Computed values

r2SCAN+rVV10 with HSE06 band edges gives the interface between Sn (100) and Sn-terminated SrSnO₃ (010) (orthorhombic perovskite structure) an electron injection barrier of 0.712 eV.